Crystal & System & Theory & Remark & Result \\
\hline
interstitial H near the interface of SiO$_2$ with the polar 4H-SiC faces, (0001) and (000-1) & 2.0 Å into the amorphous SiO2 from interface 2, the C face, (000-1), of 4H-SiC against SiO2, bonded to 1 O at charge +1, bonded to 1 C at charge -1 & r2SCAN & one site in one model; its depth differs with its charge; the same calculation in HSE06 missed its lab check & transition level above valence band of 4H-SiC (+1/-1) 0.88 eV \\
near-interface O vacancy in Al$_2$O$_3$/4H-SiC(0001) & 2.9 Å into the amorphous Al2O3 from interface 1, the Si face, (0001), of 4H-SiC against Al2O3, at a site bonded to 3 Al & HISS & one site in one model; includes a wider rearrangement of the stack; not converged with the cell's size; a lower structure may be missing; the same calculation in HSE06 missed its lab check & transition level above valence band of 4H-SiC (+2/0) 2.27 eV \\